{"formula": "amorphous SiO2 with 4.1 OH per nm²", "case": "reaction O-H* + SiH2Me2 → O-SiHMe2* + H2 (first ligand exchange), 1.45 nm² cell", "xc": "RPBE//r²SCAN+rVV10", "remark": "not checked against measurements; one patch of a glass that a learned potential made", "binding energy of the reactant to the surface (negative if bound) [eV]": 0.15, "E(separated products) − E(separated reactants) [eV]": -0.61, "energy of reaction ΔE_r at the most favourable site studied (reactants and products both separated) [eV]": -0.78, "energy of the adsorbed products relative to the separated reactants, prior to desorption [eV]": -0.60, "energy required to desorb the gaseous product [eV]": -0.02}
{"formula": "H-covered Si(110)", "case": "reaction Si2H6(g) + H* → Si2H5* + H2(g) (exchange with a surface group; the molecule's Si atom gives one of its own H atoms to the leaving group, and takes the surface's) at a surface Si atom, 1.25 nm² supercell", "xc": "RPBE//r²SCAN+rVV10", "remark": "not checked against measurements", "E_ads of the unreacted molecule (negative = bound) [eV]": 0.13, "energy of reaction between isolated reactants and isolated products [eV]": 0.21, "ΔE_rxn from the separated reactants to the adsorbed products, prior to desorption [eV]": 0.23, "ΔE_des of the gaseous product [eV]": -0.02}